According to r²SCAN+rVV10, the α-Al2O3(0001)-supported Zn_4 cluster (bare support) (most stable of the structures adsorbed flat) (remark: the flat form isn't level) has a shortest Zn-Zn distance in the cluster of 2.44 angstrom, a shortest distance to a surface O atom of 2.10 angstrom, an overall charge state of the cluster from Bader charge analysis of 0.19 e, a Hirshfeld-partitioned net spin moment on the supported cluster of 0.0 Bohr magnetons and an adhesion energy of the cluster to the support, without cluster relaxation energy (positive = attractive) of 2.89 eV. At the r2SCAN level, a Zn atom (bonded to 4 O at 1.89 to 2.03 Å) in amorphous oxide with a metal composition of In:Ga:Zn = 1:1:2 (defect-free quenched configuration #2) (remark: such values missed their lab check; a learned potential made the glass) shows a nuclear quadrupole coupling constant C_Q of ⁶⁷Zn of -22.3 MHz and an electric-field-gradient (EFG) asymmetry η of 0.85. According to ωB97X-D3(BJ), gaseous PF3 (name: phosphorus trifluoride) has a Hirshfeld charge on P of 0.40 e and a partial charge per F atom (Hirshfeld) of -0.13 e. At the rev-vdW-DF2 level, inward diffusion of H at the stepped Mo(321) surface (the most weakly bound atom of an adsorbed layer of 14.4 H atoms/nm² (8 per cell), with the others left on the surface, from its most stable site up to 2.15 Å deep to that 2.15 to 4.3 Å deep) (remark: not checked against measurements) shows an overall barrier height excluding zero-point energy of 0.48 eV, a zero-point vibrational energy (ZPVE) correction to the barrier height of -0.04 eV and a pre-exponential factor k0 of the rate coefficient at 300 °C of 1e+13 s⁻¹.